{"compound": "bare Mo(110)", "system": "surface Mo atom (bonded to 10 Mo, and to Cl and Hf of the adsorbate; 0.1 Å below the adsorbate-free surface's top heavy atom) beside reacted HfCp2Cl2 (split into C10H9ClHf (on Mo), H (on Mo) and Cl (on Mo)), coverage 0.89 per nm²", "method": "r2SCAN ΔSCF on r2SCAN+rVV10 geometries", "remark": "its lab check passed, but had no case like this; other products may be lower", "core-level Mo 3d5/2 binding energy (from the Fermi level, calibrated to one measured line) [eV]": 227.51, "core-level Mo 3d5/2 binding-energy shift (relative to the substrate's own line) [eV]": -0.39, "initial-state part of the Mo 3d5/2 shift (relative to the substrate's own line) [eV]": -0.30, "final-state (screening) part of the Mo 3d5/2 shift (relative to the substrate's own line) [eV]": -0.09}